N migration along the Σ5 (310)[001] symmetric tilt grain boundary in fcc Cu by RPBE (remark: the same calculation in r2SCAN missed its lab check) => energy of the substitutional N above the most stable state of N there 0.79 eV, energy of the interstitial N above the most stable state of N there 0.00 eV
N diffusion along the coincidence interface of Ru(0001) with N-terminated wurtzite AlN(000-1), 4:3 coincidence cell, rotation angle 30°, AlN strained by 0.5% and 0.5% by r²SCAN (remark: this method missed its lab check; an idealized interface) => energy of the substitutional N above the most stable state of N there 0.00 eV, energy of the interstitial N above the most stable state of N there 0.04 eV